Q: What does LAK on r2SCAN geometries give for an In atom (neighbours O at 2.04, 2.07, 2.10, 2.19 and 2.45 Å; nearest metal Zn at 2.87 Å; 6.17 Å from the defect) at an O vacancy holding one H (charge 0; as H on metal; the missing O was bonded to 2 In and 1 Zn; nearest metals In at 2.0 Å, Zn at 2.1 Å, In at 2.6 Å, Ga at 3.2 Å and Ga at 3.3 Å) in amorphous InGaZnO4 cooled from the melt at 270 K/ps (remark: not checked against measurements; a learned potential made the glass; it may ionize in a larger cell; the isotropic part lacks core polarization; this form is never the stable one in HSE06)?
A: The isotropic hyperfine interaction with the indium-115 nucleus is 177 MHz, the principal value of A(¹¹⁵In) with the smallest magnitude is 174 MHz, the principal value of A(¹¹⁵In) with the second-largest magnitude is 174 MHz and the largest-magnitude eigenvalue of the In-115 hyperfine matrix is 183 MHz.

Task: estimate the HSE06 on r2SCAN geometries result for the metal with the most spin at an O vacancy holding one H (charge 0; with one electron trapped on metals) in amorphous In-Ga-Zn oxide (In:Ga:Zn = 1:1:4) (remark: not checked against measurements; a learned potential made the glass; this method's Ga and In couplings were 30 to 70% too small in two measured radicals; the isotropic part lacks core polarization; such forms are almost never the stable ones; some sites may ionize in a larger cell; some sites have a separate and much higher structure than the next lower charge's).
Answer: isotropic ¹¹⁵In hfcc, mean across 4 sites where it is In 5262 MHz, isotropic part of the ¹¹⁵In hyperfine tensor (lowest across 4 sites where the atom concerned is In) 2503 MHz, A_iso(¹¹⁵In) (max. of 4 sites where that metal is In) 7294 MHz, scatter (1σ) of the isotropic ¹¹⁵In hyperfine coupling over 4 sites where that is In 2073 MHz, average Fermi contact coupling A_iso of ⁶⁹Ga over the 5 sites where that is Ga 1879 MHz and lowest isotropic ⁶⁹Ga hyperfine coupling constant among 5 sites where that is Ga 1277 MHz

Q: What does HSE06 on r2SCAN geometries give for an In atom (neighbours O at 2.06, 2.13, 2.13 and 2.18 Å; nearest metal Ga at 3.11 Å; 2.47 Å from the defect) at an O vacancy holding one H (charge 0; as H on metal; the missing O was bonded to 2 In and 2 Ga; nearest metals Ga at 2.0 Å, Ga at 2.0 Å, In at 2.5 Å, In at 2.5 Å and In at 3.5 Å) in amorphous In-Ga-Zn-O (In:Ga:Zn = 2:3:1) (remark: not checked against measurements; a learned potential made the glass; this method's Ga and In couplings were 30 to 70% too small in two measured radicals; the isotropic part lacks core polarization; this form is never the stable one in HSE06)?
A: The isotropic hyperfine interaction with the indium-115 nucleus is 181 MHz, the principal value of A(¹¹⁵In) with the smallest magnitude is 160 MHz, the principal value of A(¹¹⁵In) with the second-largest magnitude is 163 MHz and the largest-magnitude eigenvalue of the In-115 hyperfine matrix is 220 MHz.

Task: estimate the DFT-r2SCAN result for an In atom (neighbours O at 2.12, 2.14, 2.17, 2.23, 2.23 and 2.43 Å; nearest metal Ga at 3.13 Å; 4.7 Å from the defect) at an O vacancy (charge +1; the missing O was bonded to 2 In and 1 Ga; nearest metals Ga at 1.8 Å, In at 2.1 Å, In at 2.3 Å, In at 3.2 Å and Ga at 3.3 Å) in amorphous In-Ga oxide (In:Ga = 2:1) (remark: not checked against measurements; a learned potential made the glass; the structure isn't a minimum in HSE06; it may ionize in a larger cell; this method's Ga and In couplings were 30 to 70% too small in two measured radicals; the isotropic part lacks core polarization; this form is never the stable one in HSE06).
Answer: isotropic hyperfine interaction with the indium-115 nucleus 165 MHz, principal value of A(¹¹⁵In) with the smallest magnitude 163 MHz, principal value of A(¹¹⁵In) with the second-largest magnitude 164 MHz and largest-magnitude eigenvalue of the In-115 hyperfine matrix 169 MHz

Task: estimate the DFT-r2SCAN result for an In atom (neighbours O at 2.11, 2.13, 2.18, 2.22, 2.27 and 2.36 Å; nearest metal In at 3.07 Å; 4.39 Å from the defect) at an O vacancy with one H 2.1 Å away (charge 0; as H on metal; the missing O was bonded to 2 In, 1 Ga and 1 Zn; the metals nearest to the vacant site are In at 1.7 Å, In at 1.8 Å, Ga at 2.5 Å, Zn at 2.6 Å and Zn at 3.2 Å) in amorphous In-Ga-Zn oxide (In:Ga:Zn = 2:1:3) (remark: not checked against measurements; a learned potential made the glass; this method's Ga and In couplings were 30 to 70% too small in two measured radicals; the isotropic part lacks core polarization; this form is never the stable one in HSE06).
Answer: isotropic hyperfine interaction with the indium-115 nucleus -25.7 MHz, principal value of A(¹¹⁵In) with the smallest magnitude -25.1 MHz, principal value of A(¹¹⁵In) with the second-largest magnitude -25.8 MHz and largest-magnitude eigenvalue of the In-115 hyperfine matrix -26.3 MHz

Q: What does HSE06 on r2SCAN geometries give for an In atom (neighbours O at 2.05, 2.08 and 2.13 Å; nearest metal Zn at 3.13 Å; 3.08 Å from the defect) with the most spin in its sphere at an O vacancy holding one H (charge 0; as H on metal; the missing O was bonded to 2 In and 2 Zn; nearest metals Zn at 1.8 Å, Zn at 2.1 Å, In at 2.5 Å, In at 2.8 Å and In at 3.1 Å) in amorphous In-Zn mixed oxide with a molar In-to-Zn ratio of 2:1 (remark: not checked against measurements; a learned potential made the glass; it may ionize in a larger cell; this method's Ga and In couplings were 30 to 70% too small in two measured radicals; the isotropic part lacks core polarization; this form is never the stable one in HSE06)?
A: The isotropic hyperfine interaction with the indium-115 nucleus is 4295 MHz, the principal value of A(¹¹⁵In) with the smallest magnitude is 4207 MHz, the principal value of A(¹¹⁵In) with the second-largest magnitude is 4209 MHz and the largest-magnitude eigenvalue of the In-115 hyperfine matrix is 4468 MHz.

Task: estimate the LAK on r2SCAN geometries result for an In atom (neighbours O at 2.10, 2.12, 2.15 and 2.34 Å; H at 1.83 Å; nearest metal Ga at 3.02 Å; 1.83 Å from the defect) at an O vacancy with one H 2.4 Å away (charge 0; as H on metal; the missing O was bonded to 2 In and 1 Ga; the metals nearest to the vacant site are Ga at 1.7 Å, In at 2.0 Å, In at 2.6 Å, In at 3.1 Å and Ga at 3.5 Å) in amorphous In-Ga mixed oxide with a molar In-to-Ga ratio of 1:2 (remark: not checked against measurements; a learned potential made the glass; the isotropic part lacks core polarization; this form is never the stable one in HSE06).
Answer: isotropic hyperfine interaction with the indium-115 nucleus 40.0 MHz, principal value of A(¹¹⁵In) with the smallest magnitude 31.0 MHz, principal value of A(¹¹⁵In) with the second-largest magnitude 32.0 MHz and largest-magnitude eigenvalue of the In-115 hyperfine matrix 58.0 MHz

Task: estimate the DFT-r2SCAN result for an In atom (neighbours O at 2.11, 2.13, 2.14, 2.15 and 2.18 Å; nearest metal Zn at 3.11 Å; 7.48 Å from the defect) at an O vacancy holding one H (charge 0; as H on metal; the missing O was bonded to 2 In and 1 Zn; nearest metals Zn at 1.8 Å, In at 1.8 Å, In at 3.3 Å, Ga at 3.5 Å and In at 3.5 Å) in amorphous In-Ga-Zn-O (In:Ga:Zn = 4:2:3) (remark: not checked against measurements; a learned potential made the glass; it may ionize in a larger cell; this method's Ga and In couplings were 30 to 70% too small in two measured radicals; the isotropic part lacks core polarization; this form is never the stable one in HSE06).
Answer: isotropic hyperfine interaction with the indium-115 nucleus 111 MHz, principal value of A(¹¹⁵In) with the smallest magnitude 108 MHz, principal value of A(¹¹⁵In) with the second-largest magnitude 109 MHz and largest-magnitude eigenvalue of the In-115 hyperfine matrix 116 MHz

Task: estimate the LAK on r2SCAN geometries result for an In atom (neighbours O at 2.12, 2.43 and 2.45 Å; H at 1.76 Å; nearest metal Zn at 3.09 Å; 1.69 Å from the defect) with the most spin in its sphere at an O vacancy with one H 2.7 Å away (charge 0; as H on metal; the missing O was bonded to 2 In and 1 Zn; the metals nearest to the vacant site are In at 1.7 Å, Zn at 2.1 Å, In at 2.2 Å, In at 3.1 Å and Zn at 3.7 Å) in amorphous In-Zn mixed oxide with a molar In-to-Zn ratio of 1:1 (remark: not checked against measurements; a learned potential made the glass; the isotropic part lacks core polarization; this form is never the stable one in HSE06).
Answer: isotropic hyperfine interaction with the indium-115 nucleus 2416 MHz, principal value of A(¹¹⁵In) with the smallest magnitude 2281 MHz, principal value of A(¹¹⁵In) with the second-largest magnitude 2288 MHz and largest-magnitude eigenvalue of the In-115 hyperfine matrix 2679 MHz

Q: What does DFT-r2SCAN give for an In atom (neighbours O at 2.14, 2.15, 2.21, 2.26, 2.27 and 2.31 Å; nearest metal Ga at 3.21 Å; 4.72 Å from the defect) at an O vacancy holding one H (charge 0; as H on metal; the missing O was bonded to 3 In; nearest metals In at 2.0 Å, In at 2.1 Å, In at 2.1 Å, Ga at 3.5 Å and In at 3.8 Å) in amorphous In-Ga-Zn-O (In:Ga:Zn = 3:1:1) (remark: not checked against measurements; a learned potential made the glass; it may ionize in a larger cell; this method's Ga and In couplings were 30 to 70% too small in two measured radicals; the isotropic part lacks core polarization; this form is never the stable one in HSE06)?
A: The isotropic hyperfine interaction with the indium-115 nucleus is 119 MHz, the principal value of A(¹¹⁵In) with the smallest magnitude is 116 MHz, the principal value of A(¹¹⁵In) with the second-largest magnitude is 117 MHz and the largest-magnitude eigenvalue of the In-115 hyperfine matrix is 123 MHz.

Task: estimate the LAK on r2SCAN geometries result for an In atom (neighbours O at 2.07, 2.12, 2.12, 2.18 and 2.18 Å; nearest metal Zn at 2.91 Å; 4.66 Å from the defect) at an O vacancy with one H 3.4 Å away (charge 0; as H on metal; the missing O was bonded to 1 Ga and 3 Zn; the metals nearest to the vacant site are Zn at 1.8 Å, Ga at 1.8 Å, Zn at 2.9 Å, Zn at 3.4 Å and Zn at 3.4 Å) in amorphous In-Ga-Zn oxide (In:Ga:Zn = 1:1:2) (remark: not checked against measurements; a learned potential made the glass; the isotropic part lacks core polarization; this form is never the stable one in HSE06).
Answer: isotropic hyperfine interaction with the indium-115 nucleus 42.5 MHz, principal value of A(¹¹⁵In) with the smallest magnitude 39.6 MHz, principal value of A(¹¹⁵In) with the second-largest magnitude 40.2 MHz and largest-magnitude eigenvalue of the In-115 hyperfine matrix 47.6 MHz

Q: What does DFT-r2SCAN give for an In atom (neighbours O at 2.08, 2.10 and 2.14 Å; nearest metal Zn at 2.96 Å; 3.41 Å from the defect) with the most spin in its sphere at an O vacancy holding one H (charge 0; as H on metal; the missing O was bonded to 4 Zn; nearest metals Zn at 1.8 Å, Zn at 2.2 Å, Zn at 2.8 Å, Zn at 2.9 Å and In at 3.4 Å) in amorphous In-Ga-Zn-O (In:Ga:Zn = 1:3:6) (remark: not checked against measurements; a learned potential made the glass; it may ionize in a larger cell; this method's Ga and In couplings were 30 to 70% too small in two measured radicals; the isotropic part lacks core polarization; this form is never the stable one in HSE06)?
A: The isotropic hyperfine interaction with the indium-115 nucleus is 6538 MHz, the principal value of A(¹¹⁵In) with the smallest magnitude is 6476 MHz, the principal value of A(¹¹⁵In) with the second-largest magnitude is 6479 MHz and the largest-magnitude eigenvalue of the In-115 hyperfine matrix is 6657 MHz.